DFT results

Al2KLiS4 (space group I-4, #82) | HSE06 | theoretical Eg (direct): 4.717 eV
Cu3PS4 (space group P-43m, #215) | PBEsol | DOS within ~0.2 eV of EF: 0.166 states/eV per atom | G_Hill: 33.93 GPa | Young's modulus (Voigt–Reuss–Hill average): 90.83 GPa | elastic stiffness c11: 121.0 GPa | elastic stiffness c12: 80.25 GPa | elastic stiffness c44: 47.77 GPa
Pd3RhSc4 (space group P4/mmm, #123) | vdW-DF3-opt1 | theoretical bandgap: 0.00 eV
Bi3AsSe6 (space group R3m, #160), (0001) in-plane biaxial strain of +1% | LDA | cell volume per atom: 26.0 A^3/atom
Zr3MgN (space group Pmmm, #47), (100) in-plane biaxial strain of -2.4% | HISS | cell volume per atom: 18.3 A^3/atom
Cu2HgGeSe2Te2 (space group Fmm2) | PBEsol | lowest ω_opt(Γ) (< 0 if imaginary): 30.75 cm^-1
Al3GaAs3Sb (space group R3m, #160) | PBEsol | CBM effective mass: 0.10 m_0
Al2ZrSr2BaO9 (space group P-3m1, #164), (0001) in-plane biaxial strain of +1% | r2SCAN+SOC | cell volume per atom: 12.5 A^3/atom
YHTeSe (space group Pm) | r2SCAN+D3(BJ) | E_form: -1.15 eV/atom
Rb2In2SiGe3O12 (space group P1) | HSE06 | theoretical bandgap: 4.43 eV
Sn2MgTe3 (space group P-3m1, #164) | TM | E_form: -0.47 eV/atom
HgPb3Se2Te2 (space group P3m1, #156) | r2SCAN | E_form: -0.34 eV/atom
NbMnGa (space group I4mm) | PET-OMat-S (machine-learned potential) | cell volume per atom: 14.8 A^3/atom
TiVIr2O8 (space group Immm) | TM (remark: doubtful: it includes the strain energy of another functional's geometry) | E_form: -1.76 eV/atom
ordered Ga0.5Al0.5N (space group P-4m2, #115), at p = 5 GPa | mBJ | theoretical bandgap: 3.99 eV
SnGeSeTe (space group P4mm) | SOGGA11 | lowest ω_opt(Γ) (< 0 if imaginary): 47.49 cm^-1